Calculations on tetragonal intermetallic CaCu₂Ag₂ in I4/mmm with PET-OMat-S (machine-learned potential) yield a lowest optical phonon at the zone centre (negative if imaginary) of 94.57 cm⁻¹.